Calculated properties

crystal; space group; system; functional; remark; ΔE_sub [eV]
CSi; #119; Bi_{Si}, biaxial ε_∥ = +0.5% on (001), doping level 1/16; optB88-vdW; doubtful: it includes the strain energy of another functional's geometry; 6.06
zinc blende BP; -; O_{P}, 1/27 substitution; r2SCAN meta-GGA; doubtful; 1.10
AuLi3; #225; Pt_{Au}, 1/8 substitution; SevenNet-l3i5 (machine-learned potential); -; -0.07
CaCd2P2; P-3m1; C substituting for P, 1 in 12; DFT-LDA; -; 3.98
CGeSi6; #146; As_{Ge}, 1/4 substitution; DFT-LDA; doubtful: it includes the strain energy of another functional's geometry; 0.42
SrGe2; P-3m1; La substituting for Sr, 1 in 9; PET-MAD-S 1.6 (machine-learned potential); -; -0.15
SSeSn; #156; Bi_{Sn} (next to 6 S), 1/8 substitution; rev-vdW-DF2; -; 0.99
Al4PAs3; Pmm2; Ge substituting for P, under -2.4% of biaxial strain in the (001) plane, 1 in 4; MACE-MPA-0 (machine-learned potential); -; 1.94
MoO2S2W; #187; F_{S}, 1/8 substitution; r2SCAN meta-GGA; doubtful: it includes the strain energy of another functional's geometry; -1.28
MoN2W; #156; In_{W} (site 1 of 2), 1/8 substitution; DFT (PBEsol); -; 3.39
CdZn3O4; Cm; In substituting for Zn (site 5 of 6), 1 in 12; r²SCAN+rVV10; -; 0.27
CNTiZr; #160; B_{C} (next to 3 Ti and 3 Zr), 1/8 substitution; r2SCAN meta-GGA; -; 1.14
rock-salt MgSe; Fm-3m; As substituting for Se, 1 in 16; r2SCAN meta-GGA; -; 2.89
Cl2CsI; #166; S_{I}, 1/8 substitution; PET-OMat-S+D3(BJ) (machine-learned potential); -; 1.89
Al2GaIn2Sb5; #8; Cd_{In}, 1/6 substitution; PET-OMAD-S (machine-learned potential); -; 0.42
AlP; #44; S_{P}, biaxial ε_∥ = +0.8% on (110), doping level 1/16; DFT (PBE); -; 0.39